Calculated properties

| Compound | Space group | Case | Method | Remark | Ionization potential (semilocal DFT) [eV] | Electron affinity at the semilocal level [eV] |
|---|---|---|---|---|---|---|
| ordered ThCd0.5Zn0.5AsN(001) slab | P2/m | against: TiO2 | r2SCAN+rVV10 | - | 4.12 | 3.26 |
| Cr2TiO8(0001) slab | P-3m1 | - | r2SCAN+rVV10 | - | 8.79 | 6.93 |
| MgGeTeO6 | P-31c | (11-20) surface | r2SCAN+rVV10 | - | 8.80 | 5.25 |
| NiMn3O8·4H2O(001) slab | P-1 | - | r2SCAN+rVV10 | - | 7.99 | 6.79 |
| Sn2GeS6(0001) slab | P-31m | - | r2SCAN+rVV10 | - | 6.93 | 5.41 |
| Ga(OH)2F | P212121 | (100) surface, atoms: as cut, against: InP | r2SCAN+rVV10 | - | 9.00 | 4.23 |
| CrW2O9 | P-1 | (001) surface | r2SCAN+rVV10 | the crystal distorts in a learned potential | 8.91 | 6.54 |
| CuCdSCl(001) slab | Pmmn | - | r2SCAN+rVV10 | the crystal distorts in a learned potential | 5.45 | 5.11 |
| ilmenite-type NiMnO3(0001) slab | - | - | r2SCAN+rVV10 | - | 5.42 | 3.67 |
| MoSe2(0001) slab | P-6m2 | against: water | r2SCAN+rVV10 | - | 5.34 | 4.12 |
| palmierite-type Ba3V2O8(0001) slab | - | - | DFT-r2SCAN | - | 4.76 | 0.57 |
| Pa2O3(OH)4·5H2O | C2 | (001) surface | r2SCAN+rVV10 | from the mean of two faces 0.6 eV apart | 6.79 | 3.13 |